[LAK on r2SCAN geometries] amorphous In-Ga-Zn oxide (In:Ga:Zn = 3:1:2), In atom (with a share of the trapped electrons; neighbours O at 2.09, 2.17, 2.31, 2.42 and 2.45 Å; nearest metal In at 3.03 Å; 1.65 Å from the defect) at an O vacancy (charge 0; the missing O was bonded to 2 In and 1 Ga; nearest metals In at 1.5 Å, In at 1.6 Å, Ga at 2.9 Å, Ga at 3.1 Å and In at 3.4 Å) (remark: such values missed their lab check, which had only other elements; a learned potential made the glass; it may ionize in a larger cell; includes a lasting rearrangement of the glass; the sign means little, as η is near 1): ¹¹⁵In quadrupolar coupling constant C_Q = -236 MHz, EFG tensor asymmetry = 0.93